LiTaSiO5 (P21/c) / r2SCAN / density: 5.15 g cm⁻³ / energy above the lowest-energy combination of other phases: -12 meV atom⁻¹ / E_coh: 6.54 eV per atom
lanthanum nickel bromide (La6Ni10Br) (Cmmm) / r2SCAN / density: 7.05 g cm⁻³ / energy above the lowest-energy combination of other phases: 66 meV atom⁻¹ / E_coh: 4.59 eV per atom / D(E_F): 0.59 per eV per atom
thallium hafnium nitride (Tl2Hf7N6) (P-3m1) / r2SCAN / density: 13.66 g cm⁻³ / E_coh: 6.64 eV per atom / D(E_F): 0.19 per eV per atom
Al2CS (Pm) / r2SCAN / density: 2.67 g cm⁻³ / energy above the lowest-energy combination of other phases: 35 meV atom⁻¹ / E_coh: 5.13 eV per atom
Al2Li2N2O2Sr (P42/m) / r2SCAN+rVV10 / density: 3.60 g cm⁻³ / energy above the lowest-energy combination of other phases: 10 meV atom⁻¹ / E_coh: 5.19 eV per atom
Ba4Ge3O10 (C2/c) / PBEsol / density: 5.46 g cm⁻³ / energy above the lowest-energy combination of other phases: 35 meV atom⁻¹
O10S2Sr6Zr3 (P21/c) / r2SCAN / density: 4.79 g cm⁻³ / energy above the lowest-energy combination of other phases: 19 meV atom⁻¹ / E_coh: 6.26 eV per atom
Zn3(BO3)2 (Pnnm) / r2SCAN / density: 5.00 g cm⁻³ / energy above the lowest-energy combination of other phases: 63 meV atom⁻¹ / E_coh: 5.12 eV per atom
Zr3Ti3W4S20 (P3) / r2SCAN+rVV10 / density: 4.81 g cm⁻³ / energy above the lowest-energy combination of other phases: 35 meV atom⁻¹ / E_coh: 5.59 eV per atom
D019 Al3Y / r2SCAN / density: 3.59 g cm⁻³ / E_coh: 4.19 eV per atom / D(E_F): 0.34 per eV per atom [measured: Al3Y (phase not stated): density = 3.613 g/cm³ (X-ray density)]
Cu2GeTe4Tl (I-42m) / r2SCAN+rVV10 / density: 6.39 g cm⁻³ / energy above the lowest-energy combination of other phases: 89 meV atom⁻¹ / E_coh: 3.16 eV per atom / D(E_F): 0.30 per eV per atom
FeGeO3 (P1) / r2SCAN+U / density: 5.77 g cm⁻³ / energy above the lowest-energy combination of other phases: 20 meV atom⁻¹
yttrium nickel fluoride (YNiF5) (C2/c) / r2SCAN / density: 4.05 g cm⁻³ / energy above the lowest-energy combination of other phases: 70 meV atom⁻¹ / E_coh: 5.34 eV per atom
Cs3BiSe4 (P212121) / r2SCAN+rVV10 / density: 4.75 g cm⁻³ / energy above the lowest-energy combination of other phases: 41 meV atom⁻¹ / E_coh: 2.97 eV per atom
Ni-Pt compound Ni3Pt5 (Im-3m) / r2SCAN / density: 17.27 g cm⁻³ / energy above the lowest-energy combination of other phases: 82 meV atom⁻¹ / E_coh: 5.34 eV per atom / D(E_F): 1.18 per eV per atom
Al2As5Ga3S5Zn5 (Pmm2) / r2SCAN / density: 4.41 g cm⁻³ / energy above the lowest-energy combination of other phases: 11 meV atom⁻¹ / E_coh: 3.35 eV per atom
molybdenum beryllium boride (MoBeB) (P63/mmc) / LDA / density: 7.15 g cm⁻³ / energy above the lowest-energy combination of other phases: -26 meV atom⁻¹ / D(E_F): 0.29 per eV per atom
In3GaN4 (P63mc) / r2SCAN+rVV10 / density: 6.82 g cm⁻³ / energy above the lowest-energy combination of other phases: 21 meV atom⁻¹ / E_coh: 4.04 eV per atom
BN3Zn3 (P4/mmm) / r2SCAN / density: 5.70 g cm⁻³ / E_coh: 3.70 eV per atom / D(E_F): 0.048 per eV per atom
C6GeNd (P6/mmm) / r2SCAN+D4 / density: 5.00 g cm⁻³ / energy above the lowest-energy combination of other phases: 69 meV atom⁻¹ / D(E_F): 0.18 per eV per atom
GeIn12Se35Si12 (Cm) / r2SCAN+rVV10 / density: 5.04 g cm⁻³ / energy above the lowest-energy combination of other phases: 36 meV atom⁻¹ / E_coh: 3.70 eV per atom
BH10Li4N3 (I213) / r2SCAN / density: 1.05 g cm⁻³ / energy above the lowest-energy combination of other phases: 5 meV atom⁻¹ / E_coh: 3.30 eV per atom
Ga9Sb7Se9 (R3) / r2SCAN+D4 / density: 4.91 g cm⁻³ / energy above the lowest-energy combination of other phases: 41 meV atom⁻¹
Mg3SeTe2 (Cc) / r2SCAN+rVV10 / density: 3.67 g cm⁻³ / energy above the lowest-energy combination of other phases: 18 meV atom⁻¹ / E_coh: 3.35 eV per atom